nickel monoaluminide (Pm-3m), stretched along [100] with all other stress components relaxed to a constant 4 GPa hydrostatic pressure, stress and strain in excess of their hydrostatic values; DFT-r2SCAN; length of the most stretched Ni–Ni bond at 27.5% tensile strain 3.621 Å; length of the most stretched Ni–Ni bond at 30% tensile strain 3.692 Å; length of the most stretched Ni–Ni bond at 32.5% tensile strain 3.763 Å; length of the most stretched Ni–Ni bond at 35% tensile strain 3.834 Å; length of the most stretched Ni–Ni bond at 37.5% tensile strain 3.905 Å